Calculated properties

4H-carborundum, defect pair of a S substitutional on C and a vanadium substitutional on Si, 4H structure, net charge +3, at the C position with 4 Si atoms 1.89 Å away and the Si position with 4 C atoms 1.88 to 1.89 Å away by r2SCAN (remark: such values missed their lab check) → ΔEB(C 1s) relative to the perfect crystal (initial state, mean of 3 atoms 2.2 Å from the defect centre) 1.58 eV, ΔEB(Si 2p) relative to the perfect crystal (initial state, mean of 3 atoms 2.9 Å from the defect centre) 1.55 eV, carbon 1s initial-state chemical shift in binding energy, referenced to the perfect lattice and averaged over the 4 atoms in the lower-valued of 2 distinct sets lying 3.4 Å from the centre of the defect 1.15 eV, C 1s BE(defective) − BE(pristine), initial state only, single atom, higher-valued of 2 kinds of site at 3.4 Å from the defect centre 2.39 eV, ΔEB(Si 2p) relative to the perfect crystal (initial state, mean of 3 atoms 3.5 Å from the defect centre) 1.38 eV